* Sr₂Y₃Pd₉P₇ (P6̄, #174): r2SCAN+rVV10 rigidity modulus 49 GPa, Young's modulus 130 GPa
* Co₂NiPt₄Au₂ (C2/m, #12): r²SCAN formation energy from the elements 0.02 eV per atom
* TiNbAl₅Si (P4/mmm, #123): r²SCAN rigidity modulus 105 GPa, Young's modulus 249 GPa
* MgBe₂Zn₂Po₅(123̄) slab (C2, #5): r²SCAN surface formation energy 0.27 J/m^2
* Hg4Zn3BeSe8 (P-4): r2SCAN+rVV10 ionisation energy of a hydrogen-like donor 4.1 meV, effective Bohr radius of a hydrogenic donor 112.1 Å, total (electronic + ionic) dielectric constant ε_0 for screening of a point charge 15.5
* WTeSe (P63mc), (11-20) surface: r2SCAN+rVV10 surface formation energy 1.08 J/m^2
* SrBiSbO₆ (P312, #149): r2SCAN for the defects, against the other code's G0W0 band edges p-type Fermi-level pinning energy relative to the G₀W₀ valence band maximum 2.09 eV, n-type dopability limit E_C − E_F (E_C from one-shot GW) -0.64 eV
* Lu3ScO6 (R-3): r²SCAN formation energy from the elements -3.86 eV per atom
* cadmium metastannate (R3c, #161): an optimally tuned hybrid (PBE-based, with a spin-orbit correction) theoretical energy difference ΔE_g between the smallest direct and fundamental band gaps using the optimally tuned (OT) hybrid 0.00 eV
* SrIr₄Zn₈ (I4/mmm, #139): r²SCAN rigidity modulus 58 GPa, Young's modulus 150 GPa
* Y₄As₂Te₃ (P3̄m1, #164), neutral Te monovacancy (VTe): r2SCAN+rVV10 net magnetic moment of the vacancy supercell relative to the pristine supercell 0.00 μB
* TlBa6In2Ta3O18 (I4/m): r²SCAN theoretical E_gap 3.18 eV
* sodium germanate (Cmc2₁, #36): r²SCAN formation energy from the elements -1.95 eV per atom
* Co₂Zn₂N (P4/mmm, #123): PBEsol theoretical density 8.06 g/cm³, formation energy ΔE_cp relative to the most competing phases 191 meV per atom, density of states at the Fermi level 0.61 per eV per atom
* Sc2ZrB5 (Cmcm), (010) surface: r²SCAN vacuum work function 3.48 eV
* KCuHfTe₂S (Cmcm, #63): r2SCAN+rVV10 theoretical density 6.18 g/cm³, formation energy ΔE_cp relative to the most competing phases 28 meV per atom, E_coh per atom 4.37 eV per atom
* MgIn₁₄TcO₂₄ (P1̄, #2): r²SCAN theoretical density 6.82 g/cm³, formation energy ΔE_cp relative to the most competing phases 14 meV per atom, E_coh per atom 4.62 eV per atom
* TmTa2Pt15Sn2 (P4/mmm): r²SCAN volume per atom 16.1 Å^3/atom
* Zr₂Au₂N (P3̄m1, #164): r²SCAN bulk elastic modulus 150 GPa
* Os₄PoTe₇ (R3, #146): r2SCAN+rVV10 volume per atom 22.4 Å^3/atom
* Be4CdPo5 (I-4): SCAN formation energy from the elements -0.07 eV per atom
* CsSb (Cmcm): HSE06+D3 theoretical density 4.93 g/cm³, formation energy ΔE_cp relative to the most competing phases 30 meV per atom [experimental value: CsSb (P212121): density 4.58 g/cm³ (X-ray)]
* La₂MgO₄ (Pbam, #55): HSE06 theoretical smallest direct band-gap energy E_g,dir 3.97 eV, theoretical density 5.99 g/cm³, formation energy ΔE_cp relative to the most competing phases 202 meV per atom
* Pt₂AgAu₃ (Cmcm, #63): r2SCAN+D4 volume per atom 16.8 Å^3/atom